{"compound": "Ti4Zr3N7", "space_group": "R-3m, No. 166", "system": "substitutional C on the N site (CN) (site 4 of 4), dopant: C, 4.76%", "method": "PBEsol", "density of states within about 0.4 eV of the Fermi energy [states/eV per atom]": 0.372}
{"compound": "diindium tritelluride", "space_group": "P1, No. 1", "experiment": "In2Te3 (ZnS type, F-43m): formation enthalpy = -199 kJ/mol (298 K)", "method": "LDA", "remark": "doubtful: it includes the strain energy of another functional's geometry", "enthalpy of formation [eV atom⁻¹]": -0.18}
{"compound": "ScIn2N3", "space_group": "Immm", "method": "PET-OMat-S (machine-learned potential)", "atomic volume [Å^3/atom]": 12.6}
{"compound": "V2Ti2MoC5", "space_group": "R3m", "system": "neutral C vacancy (site 2 of 5), 40-atom cell", "method": "r2SCAN", "remark": "doubtful: the cells may differ in a second way, such as a distortion that only some of them made, so their differences needn't come from the stated change", "density of states within about 0.4 eV of the Fermi energy [states/eV per atom]": 0.390}
{"compound": "PtTeS4", "space_group": "P-1", "method": "r²SCAN+rVV10", "bulk modulus K [GPa]": 38}
{"compound": "AlCr2", "space_group": "P-3m1, No. 164", "method": "WC", "density of states within about 0.2 eV of the Fermi energy [states/eV per atom]": 0.644, "average Fermi velocity [10⁵ m/s]": 3.830}
{"compound": "Au2CuTe4", "space_group": "C2/m, No. 12", "method": "PBEsol", "computed Eg [eV]": 0.00}
{"compound": "Mg3GeSi4N8", "space_group": "C2, No. 5", "system": "neutral Si vacancy defect (VSi) (site 2 of 3), calculated in a cell of 32 atoms", "method": "HSE06", "computed max. energy gap near EF [eV]": 1.490, "computed HOMO-LUMO gap [eV]": 1.490}
{"compound": "InLi2NaF6", "space_group": "R3, No. 146", "system": "neutral Li vacancy defect (VLi) (site 2 of 2), calculated in a cell of 40 atoms", "method": "vdW-DF2", "total magnetization of the cell [μ_B]": 1, "maximum local spin moment [μ_B]": 0.073}
{"compound": "CuAlTe2", "space_group": "I-42d", "system": "Mo substituting for Al, 1 in 8", "experiment": "undoped CuAlTe2 (I-42d): band gap = 2.06 eV", "method": "RS-DDH", "computed max. energy gap near EF [eV]": 0.850, "computed HOMO-LUMO gap [eV]": 0.850, "total magnetization of the cell [μ_B]": 1, "maximum local spin moment [μ_B]": 0.846}
{"compound": "GaBa2AsP", "space_group": "Pmmn, No. 59", "system": "neutral Ga antisite on the As site (GaAs), 30-atom supercell, elemental reference states", "method": "LDA", "remark": "doubtful: it includes the strain energy of another functional's geometry", "defect formation enthalpy ΔHf [eV]": 2.03}
{"compound": "(010) HfSiC2 surface", "space_group": "Pmc21, No. 26", "system": "6.2 Å thick film", "method": "HSE06", "average distance from each atom to its closest neighbor [angstrom]": 1.949, "distance between the top and bottom atomic planes of the slab [angstrom]": 3.990, "shortest nearest-neighbor distance [angstrom]": 1.897}